Crystal & System & Method & Remark & Result \\
\hline
an O vacancy near the interface of SiO2 on Si3N4 (model 2) & 2.2 Å into the amorphous SiO2 from interface 1, at a site bonded to 2 Si & HSE & one site in one model; one charge is only metastable; this method missed its lab check; includes rebonding & optical (vertical) transition level ε$_{opt}$(+1→0) with respect to the valence band maximum of amorphous Si$_{3}$N$_{4}$ 2.80 eV; E(q = 0, geometry of q = +1) − E(q = 0, relaxed geometry) 2.88 eV; ΔQ (+1/0) 6.3 amu^½ Å \\
near-interface nitrogen vacancy in a-Al$_{2}$O$_{3}$/a-Si$_{3}$N$_{4}$ & 5.2 Å into the amorphous Si3N4 from interface 2, at a site bonded to 3 Si & HSE & one site in one model; a metastable level; this method missed its lab check; includes rebonding & optical (vertical) transition level ε$_{opt}$(+2→+1) with respect to the valence band maximum of amorphous Si$_{3}$N$_{4}$ 2.76 eV; E(q = +1, geometry of q = +2) − E(q = +1, relaxed geometry) 2.49 eV; ΔQ (+2/+1) 9.8 amu^½ Å \\